DFT results

Sr2Sn (No. 189) by DFT-PBE -> magnetic moment per atom 0.00 μ_B/atom
MnTi6TeO16 (No. 47) by r2SCAN+U -> magnetic moment per atom 0.00 μ_B/atom
Zn2TaN3 (No. 36) by DFT-PBE -> magnetic moment per atom 0.00 μ_B/atom
NaNiBO3 (P213) by r2SCAN+U -> magnetic moment per atom 0.00 μ_B/atom
Ca3La2N3 (No. 139) by DFT-HSE06 -> magnetic moment per atom 0.00 μ_B/atom
CaAuSb (No. 194) by DFT-r2SCAN -> magnetic moment per atom 0.00 μ_B/atom
KIn3S4 (No. 97) by DFT-r2SCAN -> magnetic moment per atom 0.00 μ_B/atom
MgHf2CN2 (No. 164) by DFT-HSE06 -> magnetic moment per atom 0.00 μ_B/atom